DFT results

Calculations on Ga1 In3 O6 [R3, rhombohedral] (biaxial ε∥ = -0.75%, (0001) plane) with RPBE (remark: doubtful) yield a hole eff. mass (directional harmonic avg.) of 1.605 m_0.

With r²SCAN, we obtain for Ba2ZrPbO6 [I4/m] (remark: doubtful) a hole eff. mass (directional harmonic avg.) of 1.866 m_0.

Calculations on Ag1 Li5 Te3 [P-62m, hexagonal] with GGA-PBE (remark: doubtful: the gap is so narrow that the bands may be inverted) yield a hole eff. mass (directional harmonic avg.) of 0.554 m_0.

Calculations on Hf1 O9 Pb3 Zr2 [P4/mmm, tetragonal] with GGA-PBE (remark: doubtful) yield a hole eff. mass (directional harmonic avg.) of 1.753 m_0.

With GGA-PBE, we obtain for Al2 Ga2 N5 Y1 [Cm, monoclinic] (remark: doubtful) a hole eff. mass (directional harmonic avg.) of 0.677 m_0.

With LAK, we obtain for CsNaTa2O6 [P4/mmm] (remark: doubtful) a hole eff. mass (directional harmonic avg.) of 2.671 m_0.

With GGA-PBE, we obtain for HfZr2SnO8 [P-4m2] a hole eff. mass (directional harmonic avg.) of 1.510 m_0.

With GGA-PBEsol, we obtain for Hf1 O8 Ti3 [C222, orthorhombic] (under biaxial strain of -3% in the (001) plane, other dimensions fixed) (remark: doubtful) a hole eff. mass (directional harmonic avg.) of 2.105 m_0.

Calculations on In8 S6 Se1 Te1 [Cm, monoclinic] (biaxial ε∥ = -1.5%, (010) plane) with GGA-PBE yield a hole eff. mass (directional harmonic avg.) of 0.794 m_0.

Calculations on PbGeTi2O6 [I4mm] (-2% biaxial strain in the (001) plane) with PBE+rVV10L yield a hole eff. mass (directional harmonic avg.) of 0.866 m_0.

With r²SCAN, we obtain for Cd1 S3 Zn2 [P3m1, trigonal] (under uniaxial strain of -1.2% in the [1-100] direction) a hole eff. mass (directional harmonic avg.) of 0.579 m_0, a strain energy Es of 0.761 meV atom⁻¹ and a σ (uniaxial, tension positive) of -0.888 GPa.

With rev-vdW-DF2, we obtain for Ge5SnN8 [I-4] (remark: doubtful) a hole eff. mass (directional harmonic avg.) of 1.730 m_0.

With r²SCAN, we obtain for Al2 Ga1 N4 Y1 [Pm, monoclinic] a hole eff. mass (directional harmonic avg.) of 2.307 m_0.

Calculations on Ga1 N3 Sc2 [Immm, orthorhombic] with RPBE yield a hole eff. mass (directional harmonic avg.) of 0.434 m_0.

With rSCAN, we obtain for SrPbTi2O6 [I4mm] a hole eff. mass (directional harmonic avg.) of 0.934 m_0.

With GGA-PBE, we obtain for CdF2 [Pbcn] (remark: doubtful) a hole eff. mass (directional harmonic avg.) of 2.834 m_0.

Calculations on Ca2 O6 Si1 Ti1 [P4/mmm, tetragonal] (uniaxial ε_[110] = +1%, ε⊥ = 0) with LAK (remark: doubtful) yield a hole eff. mass (directional harmonic avg.) of 1.152 m_0.

With GLLB-SC, we obtain for ZrI4 (zirconium(IV) iodide) [P2/c, monoclinic] (pressure: 6 GPa) a hole eff. mass (directional harmonic avg.) of 0.422 m_0.

Calculations on Sn3Zn2CdS3Se3 [P31m] with RPBE (remark: doubtful) yield a hole eff. mass (directional harmonic avg.) of 0.424 m_0.

Calculations on CaMgNH [I-4m2] (on the lattice of CaMgNF) with mBJ yield a hole eff. mass (directional harmonic avg.) of 1.103 m_0.

With GGA-PBEsol, we obtain for In1 N8 Sc1 Y6 [C2/m, monoclinic] (biaxial ε∥ = +2%, (001) plane) a hole eff. mass (directional harmonic avg.) of 0.518 m_0, a strain energy Es of 12.05 meV atom⁻¹ and a mean in-plane normal stress in the tension-positive convention of 6.962 GPa.

With GLLB-SC, we obtain for Si2GeN4 [P21/m] (+2% uniaxial strain along [100]) a hole eff. mass (directional harmonic avg.) of 1.238 m_0.

With r²SCAN, we obtain for cubic barium zirconium oxide [Pm-3m, cubic] (biaxial ε∥ = +1.5%, (001) plane) (remark: doubtful) a hole eff. mass (directional harmonic avg.) of 1.259 m_0.

With GGA-PBEsol, we obtain for Cd1 Mn1 Te2 [Cm, monoclinic] (under uniaxial strain of +1.5% in the [010] direction) (remark: doubtful) a hole eff. mass (directional harmonic avg.) of 0.374 m_0.

With SCAN, we obtain for As2 Cl2 Na3 V1 [Fmm2, orthorhombic] (pressure: 1 GPa) a hole eff. mass (directional harmonic avg.) of 0.486 m_0.

With LDA, we obtain for Ge5 Se7 Sn3 Te1 [Pm, monoclinic] (+5.4% shear deformation between [100] and [010]) (remark: doubtful: the gap is so narrow that the bands may be inverted) a hole eff. mass (directional harmonic avg.) of 0.282 m_0.

Calculations on Ag1 Li1 Nb1 O6 Ta1 [R3, rhombohedral] (under uniaxial strain of +1% in the [1-100] direction) with GGA-PBE (remark: doubtful) yield a hole eff. mass (directional harmonic avg.) of 1.863 m_0.

With r²SCAN, we obtain for brannerite-type zinc metavanadate [C2/m, monoclinic] (uniaxial ε_[010] = -3.6%, ε⊥ = 0) a hole eff. mass (directional harmonic avg.) of 1.218 m_0.

Calculations on NaLaSn2O6 [Fm-3m] with LDA (remark: doubtful) yield a hole eff. mass (directional harmonic avg.) of 1.138 m_0.

With GGA-PBE, we obtain for NaCuO [P4/mmm] (remark: doubtful) a hole eff. mass (directional harmonic avg.) of 1.952 m_0.

Calculations on Ca2 F6 K1 Rb1 [Fm-3m, cubic] with GGA-PBEsol (remark: doubtful) yield a hole eff. mass (directional harmonic avg.) of 3.476 m_0.

Calculations on Fe1 Hf2 Na1 O6 [Amm2, orthorhombic] with GGA-PBEsol (remark: not the ground state; doubtful) yield a hole eff. mass (directional harmonic avg.) of 1.915 m_0.